[LAK on r2SCAN geometries] a-In–Ga–Zn–O with cation ratio In:Ga:Zn = 3:1:1, O atom (bonded to 3 In; 3.95 Å from the defect) at an O vacancy (charge 0; the missing O was bonded to 2 In and 1 Ga; nearest metals Ga at 1.6 Å, In at 1.9 Å, In at 2.6 Å, In at 3.5 Å and In at 3.7 Å) (remark: such values missed their lab check; a learned potential made the glass; it may ionize in a larger cell): ¹⁷O NMR quadrupolar coupling parameter C_Q = -2.93 MHz
[LAK on r2SCAN geometries] amorphous InGaZnO4 of low density (5.24 g/cm³), In atom (bonded to 5 O; 3.79 Å from the defect) at an O vacancy holding two H (charge 0; as two H on metals; the missing O was bonded to 1 In, 1 Ga and 1 Zn; nearest metals Ga at 1.7 Å, Zn at 1.8 Å, In at 2.7 Å, Zn at 2.8 Å and In at 3.5 Å) (remark: such values missed their lab check, which had only other elements; a learned potential made the glass): ¹¹⁵In nuclear quadrupole coupling constant (C_Q) = 261 MHz
[r2SCAN+rVV10] regular arsenic-arsenic bond near the interface of Al2O3 with the arsenic-terminated (001) face of In0.5Ga0.5As, 1.2 Å into the In0.5Ga0.5As from interface 1, the upper As-terminated (001) face of In0.5Ga0.5As against Al2O3, total charge 0, reaction: among the atoms of As-As + HF, a step that breaks As-As, Al-O and F-H and forms As-As, As-H, Al-F and Al-F (remark: one path at one site in one model; a more direct path may be much lower; an end point may not be fully relaxed; the path dips below its start; not checked against measurements): activation barrier in the forward direction = 0.30 eV
[DD-RSH-CAM] α-Al2O3, cobalt replacing aluminum (remark: less sure for a partly filled d or f shell; the carriers may be the host's own; a charge may not be stable; the host's gap may be too wide; this method missed its lab check): (2+/4+) transition level above the valence band = 0.79 eV, (2+/4+) transition level below the conduction band = 9.19 eV
[scalar-relativistic r2SCAN] isolated neutral Mn–Co atom pair, lowest-energy electronic solution found, head-on encounter, energy as E_CM (remark: not checked against measurements; r2SCAN's free Co atom has a configuration that isn't the lowest in CCSD(T)): distance of closest approach at 1 eV = 1.638 angstrom, distance of closest approach at 3 eV = 1.504 angstrom, distance of closest approach at 10 eV = 1.318 angstrom, distance of closest approach at 30 eV = 1.118 angstrom, distance of closest approach at 100 eV = 0.903 angstrom, distance of closest approach at 300 eV = 0.703 angstrom
[scalar-relativistic PBE0] isolated neutral Cd–Os atom pair, lowest state found, referenced to the free atoms (remark: not checked against measurements): interaction energy at a separation of 0.4 Å = 8093.1 eV, interaction energy at a separation of 0.45 Å = 5597.3 eV, interaction energy at a separation of 0.5 Å = 3985.5 eV, interaction energy at a separation of 0.6 Å = 2174.7 eV, interaction energy at a separation of 0.7 Å = 1246.5 eV, interaction energy at a separation of 0.8 Å = 728.9 eV
[ωB97M-V//ωB97X-D3(BJ)] gaseous Sn(OH), name: hydroxotin: Sn 5p AO contribution to the excess-electron MO (optimized anion) = 92 %, O 2p AO contribution to the excess-electron MO (optimized anion) = 6 %, excess-electron orbital RMS radius (optimised anion) = 2.2 angstrom
[rev-vdW-DF2] pseudomorphic Ru on Ir(110) (remark: the same calculation in r2SCAN+rVV10 missed its lab check on wetting): formation energy per atom of monolayer 1 relative to the unstrained bulk metal (negative = wetting) = 0.04 eV, incremental formation energy per atom of layer 2 vs. unstrained bulk metal = 0.10 eV, incremental formation energy per atom of layer 3 vs. unstrained bulk metal = 0.04 eV, first-monolayer wetting energy per unit area relative to the bulk metal (negative = wetting) = 0.07 J/m2, mean adatom binding energy in the first ML, gas-phase atom reference (positive = bound) = 7.12 eV, burial energy per atom of the first monolayer, below the substrate's top layer = -0.09 eV